Computed values

* HfZrSi2O8 (I-4m2), neutral Si vacancy (site 2 of 2), 36-atom cell, from the pure elements: DFT (LDA) (remark: doubtful: it includes the strain energy of another functional's geometry) energy of formation 15.71 eV
* 2H-CuGaO2 (P63/mmc), neutral Cu vacancy, 32-atom cell, from the pure elements: DFT (LDA) (remark: doubtful: it includes the strain energy of another functional's geometry) energy of formation 1.35 eV
* cubic calcium titanium oxide (Pm-3m, cubic), point defect Ti_Ca^{×}, pure-element reservoirs, 40-atom supercell: SevenNet-0 (machine-learned potential) energy of formation 4.25 eV
* wurtzite MgO (P63mc), neutral Cu interstitial, 36-atom cell, O-rich: PBE+D3(BJ) (remark: doubtful: it includes the strain energy of another functional's geometry) energy of formation 5.55 eV
* L11 NiCu, point defect V_Ni^{×}, 32-atom simulation cell, Cu-rich chemical potentials: DFT (LDA) (remark: doubtful: it includes the strain energy of another functional's geometry) energy of formation 2.12 eV
* cubic MnFePd6 (Fm-3m, cubic), point defect V_Fe^{×}, pure-element reservoirs, 32-atom supercell: rVV10 energy of formation 1.51 eV
* cubic manganese(II) sulfide (MnS) (Fm-3m, cubic), point defect V_Mn^{×}, 32-atom simulation cell, S-rich chemical potentials: PET-OMat-S (machine-learned potential) energy of formation -1.13 eV
* ZrCu5 (F-43m), neutral Zr vacancy, 24-atom cell, Zr-rich: DFT-PBE (remark: doubtful: it includes the strain energy of another functional's geometry) energy of formation 3.07 eV
* orthorhombic HfTiSi2 (Pmn21, orthorhombic), point defect V_Ti^{×}, pure-element reservoirs, 32-atom supercell: DFT (r2SCAN) (remark: doubtful: it includes the strain energy of another functional's geometry) energy of formation 3.29 eV
* monoclinic InGa4As5 (Cm, monoclinic), point defect V_As^{×} (site 2 of 5), pure-element reservoirs, 30-atom supercell: MACE-MPA-0 (machine-learned potential) energy of formation 2.76 eV
* TiHf2Si6 (C222), neutral Si-on-Ti antisite, 36-atom cell, from the pure elements: SevenNet-0 (machine-learned potential) energy of formation 2.83 eV
* trigonal BaSrPt2As2 (P-3m1, trigonal), point defect V_Pt^{×}, pure-element reservoirs, 24-atom supercell: DFT-PBEsol energy of formation 1.11 eV